crystal	symmetry	system	functional	remark	result
Li₇TaO₆	R3	hole transport	r²SCAN+SOC	-	thermoelectric power at 600 K and a carrier density of 1e+18 cm⁻³ 763 uV/K; thermoelectric power at 600 K and a carrier density of 1e+19 cm⁻³ 565 uV/K; thermoelectric power at 600 K and a carrier density of 1e+20 cm⁻³ 370 uV/K; thermoelectric power at 600 K and a carrier density of 1e+21 cm⁻³ 198 uV/K
cubic BaBiO3	Fm-3m	holes	r²SCAN+SOC	The undoped crystal's own electrons and holes change the coefficient by 10 μV/K or more up to 10²⁰ per cm³ at 300 K, up to 10²¹ at 600 K and up to 10²¹ at 900 K, and the second set's often at heavier doping and lower temperature too. Those values, of which some even have their sign reversed, hang on the overlap, and on giving electrons and holes the same relaxation time. r2SCAN can close a real gap. HSE06 gives these bands a gap of 0.26 eV	thermoelectric power at 600 K and a carrier density of 1e+18 cm⁻³ 2 uV/K; thermoelectric power at 600 K and a carrier density of 1e+19 cm⁻³ 6 uV/K; thermoelectric power at 600 K and a carrier density of 1e+20 cm⁻³ 42 uV/K; thermoelectric power at 600 K and a carrier density of 1e+21 cm⁻³ 87 uV/K
Ba₂SrCaSe₄	P2/m	conduction electrons	HSE06+SOC	-	thermoelectric power at 600 K and a carrier density of 1e+18 cm⁻³ -579 uV/K; thermoelectric power at 600 K and a carrier density of 1e+19 cm⁻³ -382 uV/K; thermoelectric power at 600 K and a carrier density of 1e+20 cm⁻³ -196 uV/K; thermoelectric power at 600 K and a carrier density of 1e+21 cm⁻³ -62 uV/K
TlC₃H₂S	P-1	hole transport	r²SCAN+SOC	-	thermoelectric power at 600 K and a carrier density of 1e+18 cm⁻³ 713 uV/K; thermoelectric power at 600 K and a carrier density of 1e+19 cm⁻³ 515 uV/K; thermoelectric power at 600 K and a carrier density of 1e+20 cm⁻³ 317 uV/K; thermoelectric power at 600 K and a carrier density of 1e+21 cm⁻³ 124 uV/K
CaZnGe	P-6m2	hole transport	HSE06+SOC	-	thermoelectric power at 600 K and a carrier density of 1e+18 cm⁻³ -10 uV/K; thermoelectric power at 600 K and a carrier density of 1e+19 cm⁻³ -10 uV/K; thermoelectric power at 600 K and a carrier density of 1e+20 cm⁻³ -8 uV/K; thermoelectric power at 600 K and a carrier density of 1e+21 cm⁻³ 21 uV/K
Pb₂O₃ (lead sesquioxide)	R-3	conduction electrons	r²SCAN+SOC	-	thermoelectric power at 600 K and a carrier density of 1e+18 cm⁻³ -626 uV/K; thermoelectric power at 600 K and a carrier density of 1e+19 cm⁻³ -428 uV/K; thermoelectric power at 600 K and a carrier density of 1e+20 cm⁻³ -235 uV/K; thermoelectric power at 600 K and a carrier density of 1e+21 cm⁻³ -81 uV/K
WZ indium phosphide	-	hole transport	r²SCAN+SOC	-	thermoelectric power at 600 K and a carrier density of 1e+18 cm⁻³ 603 uV/K; thermoelectric power at 600 K and a carrier density of 1e+19 cm⁻³ 406 uV/K; thermoelectric power at 600 K and a carrier density of 1e+20 cm⁻³ 221 uV/K; thermoelectric power at 600 K and a carrier density of 1e+21 cm⁻³ 84 uV/K
Ca₅Si₂N₆	C2/c	conduction electrons	HSE06+SOC	-	thermoelectric power at 600 K and a carrier density of 1e+18 cm⁻³ -490 uV/K; thermoelectric power at 600 K and a carrier density of 1e+19 cm⁻³ -295 uV/K; thermoelectric power at 600 K and a carrier density of 1e+20 cm⁻³ -133 uV/K; thermoelectric power at 600 K and a carrier density of 1e+21 cm⁻³ -65 uV/K
ordered AlSb₀.₇₅As₀.₂₅	P-43m	hole transport	r²SCAN+SOC	The undoped crystal's own electrons and holes change the coefficient by 10 μV/K or more up to 10¹⁸ per cm³ at 900 K, and the second set's often at heavier doping and lower temperature too. Those values hang on the gap, and on giving electrons and holes the same relaxation time. r2SCAN usually makes a gap too narrow. HSE06 gives these bands a gap of 1.23 eV	thermoelectric power at 600 K and a carrier density of 1e+18 cm⁻³ 546 uV/K; thermoelectric power at 600 K and a carrier density of 1e+19 cm⁻³ 350 uV/K; thermoelectric power at 600 K and a carrier density of 1e+20 cm⁻³ 173 uV/K; thermoelectric power at 600 K and a carrier density of 1e+21 cm⁻³ 67 uV/K
alpha-aluminum fluoride	-	conduction electrons	HSE06+SOC	-	thermoelectric power at 600 K and a carrier density of 1e+18 cm⁻³ -505 uV/K; thermoelectric power at 600 K and a carrier density of 1e+19 cm⁻³ -309 uV/K; thermoelectric power at 600 K and a carrier density of 1e+20 cm⁻³ -132 uV/K
Sr₃(BO₃)As	P6₃/mmc	hole transport	HSE06+SOC	-	thermoelectric power at 600 K and a carrier density of 1e+18 cm⁻³ 737 uV/K; thermoelectric power at 600 K and a carrier density of 1e+19 cm⁻³ 539 uV/K; thermoelectric power at 600 K and a carrier density of 1e+20 cm⁻³ 340 uV/K; thermoelectric power at 600 K and a carrier density of 1e+21 cm⁻³ 140 uV/K
Sn₃TeSeS	P2₁/m	hole transport	HSE06+SOC	-	thermoelectric power at 600 K and a carrier density of 1e+18 cm⁻³ 497 uV/K; thermoelectric power at 600 K and a carrier density of 1e+19 cm⁻³ 364 uV/K; thermoelectric power at 600 K and a carrier density of 1e+20 cm⁻³ 184 uV/K; thermoelectric power at 600 K and a carrier density of 1e+21 cm⁻³ 60 uV/K